Simulation summary

compound, system, theory, remark, result
a-SiO2 with 4.1 OH/nm², "etch step (*O)3Si(OH) + HF(g) → (*O)3SiF + H2O(g) (HF replacing OH), at a site where one Si atom starts bonded to O at 1.59, O at 1.61, O at 1.64, O at 1.65 Å, 1.45 nm² cell", RPBE//r2SCAN+rVV10, "r2SCAN+rVV10 missed its lab check on barriers; a lower path may exist; one patch of a glass that a learned potential made; one site of one small amorphous model; the surface is metastable, as it has a lower form", Ea from the adsorbed state 1.52 eV; transition-state energy relative to the separated reactants 1.09 eV; ETS − E_products(ads) 1.53 eV
otherwise H-covered Si(001)-2×1 with rebonded SB steps, "reaction CH3* + H* → CH4(g) (recombinative desorption) at two neighbouring rebonded atoms at a step's foot (Si-CH3 and Si-H), 4.73 nm² cell", HSE06-D3(BJ)//r2SCAN+rVV10 with a CCSD(T) cluster correction, "r2SCAN+rVV10 missed its lab check on barriers; a state with two lone dangling bonds may have a lower, spin-polarized form", Ea 3.37 eV
"Si0.5Ge0.5(100)-(2×1), with one F on each dimer atom", "etch step F2(g) → F (on a further Ge) + F (on a further Si), with the surface's Ge-Si parted (the first reaction of F2 near the Si-Ge back bond of (*Ge)SiF3; once the site has reacted with 2 F2), at a site where one Ge atom starts bonded to Si at 2.36, Ge at 2.43, Ge at 2.44, Ge at 2.45 Å, 1.22 nm² cell", HSE06-D3(BJ)//r2SCAN+rVV10, r2SCAN+rVV10 missed its lab check on barriers; another bond may react more easily; one random arrangement of the alloy; the saddle may be that of another motion, Ea from the adsorbed state 0.11 eV; transition-state energy relative to the separated reactants 0.06 eV; reverse activation energy 7.42 eV; overall barrier (largest rise from any state to a later one) 0.11 eV
"fluorinated monoclinic ZrO2(-111), with 18.0 F per nm²", "etch step *ZrF5 + HF(g) → *ZrF5-F + H (on 1 O) (HF splitting its H-F bond), 1.33 nm² cell", rev-vdW-DF2//r2SCAN+rVV10, "not checked against measurements; a lower path may exist; a surface atom is also pulled from its site; the surface is metastable, as it has a lower form", Ea (from the adsorbed state) 1.46 eV; transition-state energy relative to the separated reactants 0.85 eV; reverse activation energy 0.33 eV